DFT results

r2SCAN run on SmCoGe2 in Cmcm finished: distance between the nearest cobalt and germanium atoms = 2.26 Å, distance between the nearest samarium and germanium atoms = 3.12 Å
r2SCAN run on Y4RuIr in C2/c finished: interband contribution to ε2 at 0.5 eV = 73, interband contribution to ε2 at 0.75 eV = 39, interband contribution to ε2 at 1 eV = 28, interband contribution to ε2 at 1.25 eV = 27, interband contribution to ε2 at 1.5 eV = 22, interband contribution to ε2 at 2 eV = 17
r2SCAN run on α-potassium lutetium tungstate finished: electron band mass = 3.60 m_e
r2SCAN run on Mn5Ni8Sn3 in R-3m finished: magnetic polarization J = 1.25 T, spin polarization at EF = -34 %
r2SCAN run on Li5Mg7 in C2/m finished: shortest Li–Li bond length = 2.91 Å, distance between the nearest lithium and magnesium atoms = 2.93 Å, shortest Mg–Mg bond length = 3.01 Å
r2SCAN run on EuLuSi4N7 in P63mc finished: mean Bader basin volume V_Bader of Eu = 18.5 Å^3, mean Bader basin volume V_Bader of Lu = 11.5 Å^3, mean Bader basin volume V_Bader of Si = 3.3 Å^3, mean Bader basin volume V_Bader of N = 15.2 Å^3
r2SCAN run on Cd2OS in Cm finished: mean Bader basin volume V_Bader of Cd = 18.7 Å^3, mean Bader basin volume V_Bader of O = 15.1 Å^3, mean Bader basin volume V_Bader of S = 28.0 Å^3
HSE06 run on La2Ni3PdAs4 in P-4m2 finished: theoretical band gap = 0.0 eV